Simulation summary

CuFeSi2N4 in Pc, (110) surface
functional: r2SCAN+rVV10
remark: may be polar
surface energy γ: 2.02 J m⁻²

Nb3As4 in Cm
functional: r2SCAN+rVV10
volume: 18.6 Å^3/atom

Rb2UO4 in I4/mmm
functional: DFT-HSE06
net magnetic moment μ: 0.00 μ_B/atom

NiGaTe2 in I-42d
functional: r2SCAN+rVV10
net magnetic moment μ: 0.12 μ_B/atom

V11Mn8Al5 in P4/mmm
functional: DFT-r2SCAN
largest atomic magnetic moment: 3.20 Bohr magnetons
magnetic polarization J: 0.43 T
absolute spin polarisation at the Fermi level: 11 %

MgScSbO5 in Cc
functional: r2SCAN+rVV10
crystallographic density Dx: 4.88 g/cm3
formation energy ΔEcp relative to the most competing phases: 23 meV atom⁻¹
cohesive energy Ec: 5.61 eV/atom

Ga2GeSb in R3m
functional: r2SCAN+rVV10
volume: 25.3 Å^3/atom

SiP2N4S in P-3
functional: r2SCAN+rVV10
formation energy per atom: -0.60 eV/atom

AuCd in P213, (100) surface
functional: DFT-r2SCAN
WF: 4.28 eV

GaAl2BN4 in P21
functional: DFT-r2SCAN
formation energy ΔEcp relative to the most competing phases: 52 meV atom⁻¹
cohesive energy Ec: 5.69 eV/atom

Fe3Ru3Ag in Cm
functional: DFT-r2SCAN
computed bandgap energy: 0.00 eV

CaNF in P2/m
functional: DFT-r2SCAN
net magnetic moment μ: 0.00 μ_B/atom

Sr2TeO5 in P21/c
functional: DFT-r2SCAN
volume: 14.7 Å^3/atom

Y2MnBBi in P-1
functional: r2SCAN+rVV10
formation energy per atom: -0.48 eV/atom

Cu2Co2Pd12S7 in P-43m
functional: DFT-r2SCAN
crystallographic density Dx: 8.30 g/cm3
formation energy ΔEcp relative to the most competing phases: 36 meV atom⁻¹
cohesive energy Ec: 4.08 eV/atom
N(EF): 0.31 per eV per atom

Cs2LiCl3 in Pnma
functional: PBE0
formation energy per atom: -2.06 eV/atom